| formula | symmetry | theory | remark | result |
|---|---|---|---|---|
| monoclinic Na3AgBr3I | Cm, monoclinic | PBEsol | - | volume 34.9 Å³/atom |
| monoclinic Ag3HfF7 | Cm, monoclinic | r2SCAN+D3(BJ)+SOC | doubtful | hole mass (harmonic mean over directions) 6.791 m_e |